We ran PBEsol ΔSCF on r2SCAN+rVV10 geometries on a C atom (in C8H21N2Sn; bonded to 3 C and Sn) of the adsorbed product of the step O-H* + Sn(tBu)(NMe2)3 → O-Sn(tBu)(NMe2)2* + HNMe2 on hydroxylated α-cristobalite SiO2(101) (single silanols, 4.9 OH/nm²) (surface coverage 0.61 nm⁻²) (remark: not checked against measurements; the product may have lower forms) and found that its core-level C 1s binding-energy shift (relative to C bonded to 3 C and Sn in gaseous Sn(tBu)(NMe2)3) is 0.69 eV. When a free-standing 0.42 nm thick (10-10) film of Ni2Al3 (P-3m1) (4 atomic layers, both faces Al-terminated) is calculated with RPBE on rescaled r2SCAN geometries (remark: not checked against measurements), the excess energy over the bulk crystal (0 K, surplus atoms referred to Al metal) is 0.545 eV/atom and the excess energy per nominal surface area (0 K, surplus atoms referred to Al metal) is 1.30 J/m². We ran LAK with a full core hole on r2SCAN geometries on an O atom (neighbours Ga at 1.86 Å (which has 4 O), Ga at 1.87 Å (5 O), In at 2.05 Å (5 O); 3.35 Å from the defect) at an O vacancy (charge 0; the missing O was bonded to 1 In and 2 Ga; nearest metals Ga at 1.3 Å, Ga at 1.4 Å, In at 2.6 Å, Ga at 3.3 Å and In at 3.7 Å) in amorphous In-Ga mixed oxide with a molar In-to-Ga ratio of 1:5 (remark: such values missed their lab check; a learned potential made the glass) and found that its shift of the onset of the O K-edge absorption (relative to the same atom without the defect) is -0.13 eV and its shift of the centroid of the O K-edge absorption (relative to the same atom without the defect) is 0.45 eV. When Rh2Si (Pnma) (Co2Si-type structure, axes b < a < c, in shear on (010) along [001], other stresses relaxed) is calculated with r2SCAN meta-GGA, the strain normal to the plane (at 17.5% shear strain) is 1.1 %, the strain normal to the plane (at 21% shear strain) is 1.6 %, the strain normal to the plane (at 24.5% shear strain) is 2.4 %, the strain normal to the plane (at 28% shear strain) is 3.4 % and the strain normal to the plane (at 31.5% shear strain) is 4.6 %. When an O atom (neighbours Zn at 1.96 Å (which has 4 O), Ga at 2.03 Å (5 O), In at 2.11 Å (6 O), In at 2.29 Å (5 O); 2.42 Å from the defect) at interstitial H (charge -1; as H on metal; nearest metals Ga at 1.7 Å, Zn at 2.2 Å, In at 2.2 Å, Zn at 2.8 Å and In at 3.1 Å) in amorphous In-Ga-Zn oxide (In:Ga:Zn = 1:1:2) is calculated with LAK ΔSCF on r2SCAN geometries (remark: not checked against measurements; a learned potential made the glass; usually not the lowest form at this charge; without the cell's charged background, about 0.2 eV higher per unit of positive charge), the core-level O 1s binding-energy shift (relative to its element's mean in the defect-free film) is -0.56 eV. We ran DLPNO-CCSD(T)/CBS//B3LYP-D4 plus ωB97M-V/SMD solvation on the aqueous oxidation of the Si-Si bond of SiH2(NH2)-SiH3 (a cluster model of silicon-rich nitride) by H2O2 (1 M etchant, +3 explicit H2O, multi-step oxidation) (remark: this method missed its lab check; no saddle was found, so a constrained structure stands in for it) and found that its Gibbs energy of the first transition state relative to the separated reactants (Si-O forms, 25 °C) is 67.2 kJ/mol. We ran PBEsol on HSE06 geometries on Ta on Ga's site in zinc-blende GaAs (F-43m) (charge +1, spin 1/2, about D2d symmetry, nucleus: As with 4 Ga at 2.45 to 2.46 Å, 4.73 Å from the atom with the most spin, mean of 4 alike) (remark: the isotropic part lacks core polarization; in a test radical the isotropic part was over 25% off the all-electron value) and found that its isotropic ⁷⁵As hyperfine coupling a is -1.55 MHz and its axial ⁷⁵As hyperfine coupling b (A∥ = a + 2b) is 1.82 MHz. We ran ωB97M-V/SMD//B3LYP-D4 on the reaction of SiF(OH)2(CH3) with H2O2 in water to give SiF(OH)2(OCH3) and H2O (1 M in pure H2O, no dissociation, no explicit solvent waters) (remark: checked against only a few measurements) and found that its Gibbs energy of reaction at 25 °C is -320.6 kJ/mol and its electronic energy of reaction is -339.1 kJ/mol. When tetragonal (P42/nmc) Hf0.25Zr0.75O2 with Mg on 3.12% of the cation sites and compensating vacancies on 1.56% of the O sites (stress-free, one quasi-random Zr24Hf7MgO63 cell) is calculated with r2SCAN+rVV10 (remark: not checked against measurements), the Hill bulk modulus is 183 GPa and the Hill shear modulus is 65 GPa. When the ligand-exchange pathway from BBr3 + SiH2Cl2 to BHBr2 + SiHBrCl2 in the gas phase is calculated with ωB97M-V//ωB97X-D3(BJ) (remark: not checked against measurements), the activation enthalpy at 298 K (from separated reactants, singlet path) is 80.5 kJ/mol. We ran ωB97X-D3(BJ) on the gas-phase proton-transfer reaction WHCl5 + H2 → WH2Cl4 + HCl and found that its activation entropy at 298 K and 1 bar (from separated reactants, singlet path) is -120.6 J/(mol K) and its zero-point contribution to the activation enthalpy (from separated reactants, singlet path) is 9.5 kJ/mol. We ran r2SCAN meta-GGA on an In atom (with a share of the trapped electrons; neighbours O at 2.13, 2.19 and 2.36 Å; nearest metal Zn at 2.66 Å; 3.1 Å from the defect) at interstitial H (charge -1; as a hydroxyl; nearest metals Zn at 2.3 Å, Zn at 2.6 Å, In at 2.7 Å, In at 2.7 Å and In at 3.0 Å) in amorphous In-Zn mixed oxide with a molar In-to-Zn ratio of 5:1 (remark: not checked against measurements; a learned potential made the glass; it may ionize in a larger cell; metals trap two of the electrons, and in HSE06 such forms are almost never as stable as charge +1; includes a lasting rearrangement of the glass; without the cell's charged background, about 0.2 eV higher per unit of positive charge; with the core hole its sign may differ) and found that its initial-state In 1s binding-energy shift (relative to its element's mean in the defect-free film) is 0.42 eV and its initial-state In 1s binding-energy shift (relative to the same atom without the defect) is 0.08 eV. We ran RPBE on S segregated to the (21-31) twin boundary of hcp Ru (Γ = 1/0.93 atoms/nm²) (remark: the same calculation in r2SCAN missed its lab check) and found that its segregation energy from a substitutional site in bulk Ru (negative if bound) (most stable site) is -2.28 eV. When Mg on Sn's site in rutile SnO2 (P42/mnm) (net spin 1 μB at charge -1 and 0 μB at charge -2) is calculated with DD-r2SCAN (remark: such values missed their lab check), the vertical emission energy if radiative (electron capture at charge -1) is 0.73 eV, the vertical photoionization energy (electron release from charge -2) is 3.21 eV, the vertical emission energy if radiative (hole capture at charge -2) is 0.78 eV and the vertical photoionization energy (hole release from charge -1) is 3.26 eV. We ran HSE06 hybrid DFT on a vacancy on the Zn sublattice (VZn) in zinc-blende ZnS (spin magnetic moments of 0 and 1 μB in charge states 0 and -1, respectively) (remark: one charge is never the lowest (negative U); one vibration describes it poorly; such values missed their lab check) and found that its effective phonon energy (charge 0, along the 0/-1 configuration coordinate) is 43 meV, its Huang Rhys factor (charge -1, from the geometry of charge 0) is 81 and its effective phonon energy (charge -1, along the 0/-1 configuration coordinate) is 29 meV. We ran binary-encounter-Bethe (BEB) theory on G0W0 levels//ωB97X-D3(BJ) on gaseous BH3(thf) (name: trihydrido(tetrahydrofuran)boron) (remark: not checked against measurements) and found that its electron-impact ionization rate coefficient (Maxwellian electrons, kT = 2 eV) is 2.6e-16 m³/s, its electron-impact ionization rate coefficient (Maxwellian electrons, kT = 3 eV) is 2.5e-15 m³/s, its electron-impact ionization rate coefficient (Maxwellian electrons, kT = 5 eV) is 1.8e-14 m³/s and its electron-impact ionization rate coefficient (Maxwellian electrons, kT = 10 eV) is 1e-13 m³/s. When an H atom (neighbours Ga at 1.64 Å (which has 3 O), In at 2.30 Å (5 O); nearest O at 2.83 and 2.85 Å) at an O vacancy holding one H (charge +1; as H on metal; the missing O was bonded to 3 In and 1 Ga; nearest metals Ga at 1.9 Å, In at 2.3 Å, In at 2.5 Å, In at 2.8 Å and In at 3.5 Å) in a-InGaZnO (In:Ga:Zn = 10:1:1) is calculated with r2SCAN meta-GGA (remark: such values missed their lab check, which had only other elements; a learned potential made the glass), the quadrupole coupling C_Q of ²H is 0.058 MHz and the field-gradient asymmetry η is 0.17. We ran rev-vdW-DF2 on the overall reaction Ti(CH3CH(CH3)O)4(g) + 2 SiH3Cl(g) → TiSi2(s) + 4 CH3C(CH3)O(g) + 4 H2(g) + 2 HCl(g) (remark: this method missed its lab check, putting depositions too far uphill) and found that its electronic reaction energy is 6.66 eV, its reaction free energy with each gas at 1 bar (200 °C) is 1.15 eV, its reaction free energy with each gas at 1 bar (300 °C) is 0.16 eV and its reaction free energy with each gas at 1 bar (400 °C) is -0.82 eV. We ran r2SCAN meta-GGA on zinc-doped ZrO2 in the polar Pca2_1 phase, Zn on 3.12% of cation sites with compensating V_O on 1.56% of O sites ((001) layer under equibiaxial strain of -2%, one Zr31ZnO63 special quasi-random cell, domain-wall-free switching through Pbcm with oxygen displaced across the cation layers) (remark: not checked against measurements) and found that its switching barrier is 122.5 meV per formula unit, its energy of the reversed state relative to the start, with the dopants left in place is 0.0 meV per formula unit and its spontaneous polarization (half the charge switched along c) is 64.6 μC/cm². We ran DD-r2SCAN on a vacancy on the B sublattice (VB) in h-BN (P6_3/mmc) (total magnetization (μB): 1 for q = -2, 0 for q = -3, metastable minimum for q = -3) (remark: an unsure charge correction) and found that its transition level above valence band (-2/-3) is 5.60 eV and its transition level below conduction band (-2/-3) is 1.14 eV. When the B-O pair (BSi–ON) in sinoite (Si2N2O) (ground-state configuration in each charge state) is calculated with HSE06 hybrid DFT (remark: the pair may not be bound; it may have changed its form; not checked against measurements), the change in formation energy at -2% biaxial strain in the (001) plane (charge -2, Fermi level at the valence band top) is 338 meV. We ran HSE06 hybrid DFT on the N2 interstitial in amorphous In-Zn oxide with a cation ratio of In:Zn = 1:5 (remark: a learned potential made the glass; not checked against measurements; a lower hop is often missed; one hop doesn't show how mobile it is) and found that its standard deviation over sites beside voids of the lowest single-hop barrier (charge 0, N2 moves to another place) is 0.48 eV. When the band of the antisymmetric Hf-O stretch of O bonded to Hf and Zr (mixed with the Zr-O stretch of O bonded to Hf and Zr; antisymmetric Zr-O stretch of O bonded to Hf and three Zr; 2 modes per cell) at the reacting site after the step O-H* + O-HfCl3* → (O)2HfCl2* + HCl (earlier: HfCl4 binds at O-H and loses Cl as HCl) on (-111) facet of monoclinic ZrO2 hydroxylated to 4.5 bridging OH sites per nm² (cell covering 1.3 square nanometres) is calculated with DFT (PBEsol) (remark: such values missed their lab check in r2SCAN+rVV10; the product may have lower forms; less sure, as it couples to atoms that were held), the harmonic wavenumber (intensity-weighted mean) is 544 cm-1. We ran RPBE//rev-vdW-DF2 on the reaction WCl6(g) + 3 H2(g) → W(s) + 6 HCl(g) (remark: this method missed its lab check, putting depositions too far uphill) and found that its electronic reaction energy is 0.75 eV, its reaction free energy with each gas at 1 bar (200 °C) is -0.82 eV, its reaction free energy with each gas at 1 bar (300 °C) is -1.15 eV and its reaction free energy with each gas at 1 bar (400 °C) is -1.47 eV.